We ran r2SCAN on the substitutional-interstitial W-N pair (W on the Mo site) in molybdenum (Mo) (Im3̄m) (108-site supercell, pair separation 2.17 Å, 4 common host neighbors, N coordinated by 5 Mo) and found that its minimum N-Mo distance is 1.94 Å.